Computed values

Calculations on the band of the torsion of CH3 bonded to N (mixed with the antisymmetric Hf-N stretch of N bonded to two C and Hf; rock of CH3 bonded to N; one mode per cell) at the reacting site before the step O-H* + O-Hf(C5H5)(NMe2)2* → (O)2Hf(C5H5)(NMe2)* + HNMe2 (earlier: HfCp(NMe2)3 binds at O-H and loses NMe2 as HNMe2) on a-SiO<sub>2</sub> surface at a coverage of 4.1 OH/nm² (simulation cell of 1.5 nm²) with rev-vdW-DF2 (remark: not checked against measurements; one small patch, and a learned potential made the glass) yield an I<sub>IR</sub> per cell (E ⊥ surface) of 0.8 km/mol.